We ran r2SCAN+rVV10 on the reaction SiHCl3(g) → SiCl3* + H* (dissociative adsorption) at two bonded surface atoms (bare Si and bare Si) on otherwise H-covered Si(110) (1.25 nm² cell) (remark: not checked against measurements) and found that its adsorption energy of the reactant before it reacts (negative values mean binding) is -0.37 eV and its energy of reaction, from isolated reactants to product is -2.28 eV.